First-principles data

Mg3ZnHg2O6 (Pm); r²SCAN; ΔHf: -1.86 eV per atom
trigonal Mg6Pd2Cu (P-3m1); r²SCAN+SOC; ΔHf: -0.34 eV per atom
tetragonal ScAg2GaS4 (I-4); MS-B86bl; ΔHf: -0.75 eV per atom
orthorhombic HfO2 (hafnium dioxide) (Pnma); HSE06 (remark: doubtful: it includes the strain energy of another functional's geometry); ΔHf: -3.73 eV per atom [experiment: HfO2 (phase not stated): formation enthalpy -271 kcal/mol (298 K)]
Ga2Ge2O7 (Fd-3m); r²SCAN; ΔHf: -1.70 eV per atom
orthorhombic ordered In0.2Ga0.8Sb0.6P0.4 (Imm2); PET-MAD-S 1.6+D3(BJ) (machine-learned potential); ΔHf: -0.26 eV per atom
orthorhombic Nb3MoW (Cmcm); HSE06; ΔHf: -0.08 eV per atom
cubic MgY3N (Pm-3m); TM; ΔHf: -0.79 eV per atom